First-principles data

r2SCAN+rVV10 gives the reaction Si-H* + SiCl4 → Si-Cl* + SiHCl3 on hydrogen-passivated Si$_{0.5}$Ge$_{0.5}$(100)-(2×1) surface with a single H on every dimer atom (A = 1.22 nm² per cell) (remark: one random arrangement of the alloy) a Si–Cl separation at the saddle point for the bond that forms of 2.36 angstrom, a Si–H separation at the saddle point for the bond that forms of 1.59 angstrom, a Si–H separation at the saddle point for the bond that breaks of 1.83 angstrom and a lower bound on ν$_{imag}$ of the transition state of 108 cm-1.